{"formula": "Au-Ag compound AuAg", "sg": "R-3m, no. 166", "xc": "WC", "remark": "doubtful: it includes the strain energy of another functional's geometry", "E_form [eV atom⁻¹]": 0.0, "experiment": "Ag0.5Au0.5 (alloy, Fm-3m): formation enthalpy = -0.95 kcal/mol (solid solution)"}
{"formula": "KTlCdSnSe4", "sg": "I222, no. 23", "xc": "LDA", "remark": "doubtful: it includes the strain energy of another functional's geometry", "E_form [eV atom⁻¹]": -0.6}
{"formula": "C6H17BiN2O5", "sg": "P-1, no. 2", "xc": "r2SCAN", "remark": "doubtful: it includes the strain energy of another functional's geometry", "E_form [eV atom⁻¹]": -0.4}
{"formula": "LaMnSiN", "sg": "P4/nmm, no. 129", "case": "ferromagnetic", "xc": "LDA", "remark": "doubtful: it includes the strain energy of another functional's geometry", "E_form [eV atom⁻¹]": -1.1}
{"formula": "Bi4Sn3O12 (bismuth tin oxide)", "sg": "I4/mmm, no. 139", "xc": "MACE-MPA-0+D3(BJ) (machine-learned potential)", "E_form [eV atom⁻¹]": -1.6}
{"formula": "CuPTe3", "sg": "P4_2/mnm, no. 136", "xc": "r2SCAN", "E_form [eV atom⁻¹]": 0.1}
{"formula": "W-Co-Pt-Ni compound W6CoPtNi4", "sg": "Amm2, no. 38", "xc": "GAM", "remark": "doubtful: it includes the strain energy of another functional's geometry", "E_form [eV atom⁻¹]": 0.2}
{"formula": "V-Fe-Pt compound V3Fe2Pt", "sg": "P3m1, no. 156", "xc": "r2SCAN", "remark": "doubtful", "E_form [eV atom⁻¹]": 0.0}
{"formula": "BaSCl", "sg": "C2/m, no. 12", "xc": "PBEsol", "E_form [eV atom⁻¹]": -2.0}
{"formula": "PdGeS4", "sg": "P2/m, no. 10", "xc": "HSE06+D3(BJ)", "remark": "doubtful: it includes the strain energy of another functional's geometry", "E_form [eV atom⁻¹]": -0.4}
{"formula": "Fe5AlSi4 (iron aluminum silicide)", "sg": "P4/mmm, no. 123", "xc": "HSE06", "remark": "doubtful: it includes the strain energy of another functional's geometry", "E_form [eV atom⁻¹]": 0.0}
{"formula": "ZnGa2SiO6", "sg": "P-6m2, no. 187", "xc": "SevenNet-0 (machine-learned potential)", "remark": "doubtful: it includes the strain energy of another functional's geometry", "E_form [eV atom⁻¹]": -1.8}